Na2Li4CdCl8 [I4/mmm, no. 139]
functional: PBEsol+D3(BJ)
remark: doubtful: the cell and its end members may not have kept one structure
ΔE_mix vs. Fm-3m Na6CdCl8 and Fm-3m Li6CdCl8: 26.46 meV/atom